Simulation summary

ZrTiSe4 [P2/m], +3% biaxial strain in the (100) plane by r²SCAN+D3(BJ) -> lowest optical phonon at the zone centre (negative if imaginary) -40.93 cm⁻¹
HgBe3S2Se2 [Pmm2], biaxially strained by -0.8% in the (001) plane by HSE -> calculated smallest direct gap 2.393 eV